Computed values

interstitial fluorine in the asymmetric Σ75 52.2° grain boundary (3 4̄ 0)/(2 1̄1 10) of body-centred cubic molybdenum, position 16 in the MLIP stability order of 129 sites (most stable = 1), coverage of 0.67 solute atoms per nm²
functional: r²SCAN
d_min(F-Mo): 2.12 Å
net Bader charge of the F solute atom: -0.81 e
Voronoi volume of the F solute: 13.6 Å^3